Calculated properties

DFT-r2SCAN predicts that a neutral vacant F site in InCoF6 [#148] (32-atom host supercell) (remark: doubtful: the cells may differ in a second way, such as a distortion that only some of them made, so their differences needn't come from the stated change) has a density of states within about 0.4 eV of the Fermi level of 0.210 states/eV per atom.

MS-PBEl gives an Y substitutional in body-centered cubic tantalum metal (dopant: Y, 1.85%) a density of states within about 0.4 eV of the Fermi level of 1.295 states/eV per atom.

HISS predicts that the (100) surface of CuAl8 [I4/mmm] (8.4 Å film) (remark: doubtful: it includes the strain energy of another functional's geometry) has a surface energy of 1.08 J/m².

optPBE-vdW gives a neutral vacant Hf site in HfGaAl2 [#139] (relative to the pure elements, supercell of 36 atoms) (remark: doubtful: it includes the strain energy of another functional's geometry) a defect formation energy of 2.48 eV.

DFT-PBEsol predicts that Ti8ZnSb2 [#12] (remark: without LO-TO splitting) has a top optical phonon of 289 cm⁻¹.

r2SCAN+SOC gives substitutional Zr on the Ti site in titanium trialuminide (TiAl3) [#12] (sublattice concentration 1/9) a substitution energy of 0.26 eV.

MACE-MPA-0 (machine-learned potential) gives BaSr4Ca8 [#12] a lowest optical phonon at the zone centre (negative if imaginary) of 27.56 cm⁻¹.

DFT-PBEsol predicts that V2CSn MAX phase [#194] has a density of states within about 0.2 eV of the Fermi level of 0.743 states/eV per atom, a shear modulus (Hill average) of 79.15 GPa, a Young's modulus (Hill average) of 200.6 GPa, an elastic constant C11 of 221.9 GPa, an elastic constant C12 of 56.12 GPa and an elastic constant C13 of 128.1 GPa.

DFT-r2SCAN predicts that Mn2VCr3W2O16 [#44] (remark: not the ground state) has a spin polarisation near the Fermi level of 97.55 %, a largest spin moment on one atom of 3.748 μB and an energy of mixing from MnCr2WO8 and MnV2WO8 in the Cmmm structure of -9.943 meV/atom.

MS2 gives Zr3Co2Au [#123] a net moment of 0.42 μB per atom.

HISS+SOC gives LaLuRh5B4 [Fmm2] a density of states within about 0.4 eV of the Fermi level of 0.224 states/eV per atom.

DFT-PBEsol gives substitutional Ta on the Zr site in zirconium fluoride (ZrF4) [#141] (sublattice concentration 1/8) a net spin moment of the cell of 1 μB and a largest spin moment on one atom of 0.507 μB.

MS1 predicts that substitutional Sn on the Al site in Mg2Al2Se5 [#164] (sublattice concentration 1/8) (remark: doubtful: it includes the strain energy of another functional's geometry) has a substitution energy of 2.34 eV.

SevenNet-l3i5 (machine-learned potential) predicts that Pt substituting for Cu in wurtzite-stannite Cu2ZnGeS4 [Pmn21] (1 in 8) has a substitution energy of 1.20 eV.

DFT-PBEsol gives substitutional Li on the Hg site (site 2 of 2) in CdHgTe2 [#156] (sublattice concentration 1/8) a substitution energy of -0.79 eV.

DFT-r2SCAN predicts that a neutral vacant N site (next to 3 Sc and 3 Zr) in Sc3ZrSn2N2 [#156] (relative to the pure elements, supercell of 32 atoms) has a defect formation energy of 4.70 eV.

mTASK predicts that Ag2Cu5Al5 [#156] has a density of states within about 0.4 eV of the Fermi level of 0.270 states/eV per atom.

DFT-PBEsol gives CePt2RhB [P4/mmm] a net moment of 0.13 μB per atom.

DFT-r2SCAN gives a (100) film of Fe3Ir (about 8 Å thick ({0001} on the underlying hexagonal axes)) a net moment of 2.26 μB per atom.

DFT-PBEsol gives Ir6CoGa5(001) surface [#71] (6.4 Å thick film) a spin polarisation near the Fermi level of -13.30 %.

DFT-r2SCAN gives a neutral Sc antisite on the La site in LaScCu4 [#191] (24-atom host supercell) a mean outward shift of the defect site's first shell of neighbours of -0.065 Å and a largest shift of a host atom of 0.110 Å.

DFT (LDA) predicts that a neutral Cu vacancy (next to 9 Al and 3 Mo) in WMoCu2Al8 [P312] (36-atom cell) has a density of states within about 0.4 eV of the Fermi level of 0.580 states/eV per atom.

HISS predicts that a thin (110)-oriented layer of BaCaZn (~11 Å thick, outermost Ba replaced by Eu) has a calculated band gap of 0.00 eV.

DFT-PBEsol gives Mn5Co6Si [Immm] a density of states within about 0.4 eV of the Fermi level of 0.650 states/eV per atom, a spin polarisation near the Fermi level of 74.76 %, a shear modulus (Hill average) of 121.7 GPa, a Young's modulus (Hill average) of 310.3 GPa, a largest spin moment on one atom of 2.787 μB and a Poisson's ratio (Hill average) of 0.275.